Computed values

When InAl5N5P in P3m1, no. 156 is calculated with r2SCAN (remark: doubtful: it includes the strain energy of another functional's geometry), the energy of formation is -1.17 eV per atom.

When ReSeTe in P3m1, no. 156 is calculated with LDA (remark: doubtful: it includes the strain energy of another functional's geometry), the energy of formation is 0.05 eV per atom.

When trimagnesium diantimonide in P-3m1, no. 164 is calculated with PBEsol, the energy of formation is -0.38 eV per atom. As measured, Mg3Sb2 (P-3m1) has a formation enthalpy of -68.1 kcal/mol.

We ran r²SCAN+D3(BJ) on Hg4S2SeTe in P3m1, no. 156 (P3m1 atomic arrangement with 10% mixed pairs) (remark: doubtful: it includes the strain energy of another functional's geometry) and found that its energy of formation is -0.23 eV per atom.

We ran PBE on Ag3Au3GaSb in R3m, no. 160 and found that its energy of formation is 0.02 eV per atom.

When ZrReS2Se2 in P-6m2, no. 187 is calculated with LDA (remark: doubtful: it includes the strain energy of another functional's geometry), the energy of formation is -0.74 eV per atom.

We ran r2SCAN on ordered Zr0.5Ti0.5Ge in Pmmn, no. 59 (remark: doubtful: it includes the strain energy of another functional's geometry) and found that its energy of formation is -0.55 eV per atom.

We ran LDA on Co3Ni3Cd2C2 in P4mm and found that its energy of formation is -0.03 eV per atom.

When Ti3NiSi4 in Pm is calculated with PBEsol, the energy of formation is -0.62 eV per atom.

We ran LDA on ordered WS1.5Se0.5 in P3m1, no. 156 and found that its energy of formation is -1.02 eV per atom.

When Ba3LaPb2 in Immm, no. 71 is calculated with PBEsol, the energy of formation is -0.45 eV per atom.

When MgSiSb2 in P4/mmm, no. 123 is calculated with PBEsol, the energy of formation is 0.16 eV per atom.